Calculated properties

| formula | system | theory | remark | O K-edge onset energy (σ = 0.25 Mb) [eV] | E$_{centroid}$ (O K-edge XAS, 528–548 eV) [eV] | position of the 1st of 4 absorption peaks at the O K edge [eV] | O K-edge absorption peak energy (2nd of 4 peaks) [eV] | O K-edge photoabsorption peak location (no. 3 of 4) [eV] | O K-edge XAS peak position (4th of 4 peaks) [eV] |
|---|---|---|---|---|---|---|---|---|---|
| amorphous InGaZnO4 of low density (4.75 g/cm³) | O atom (neighbours Zn at 2.01 Å (which has 4 O), Ga at 2.02 Å (3 O), In at 2.21 Å (5 O), In at 2.21 Å (4 O); 2.51 Å from the defect) at an O vacancy (charge 0; the missing O was bonded to 2 In and 1 Ga; nearest metals Ga at 1.4 Å, In at 1.7 Å, In at 2.3 Å, Ga at 3.3 Å and Zn at 3.8 Å), 1 eV broadening, energy scale calibrated to ZnO's measured peak | LAK with a full core hole on r2SCAN geometries | such values missed their lab check; a learned potential made the glass | 531.08 | 538.18 | 534.6 | 536.7 | 541.9 | 543.8 |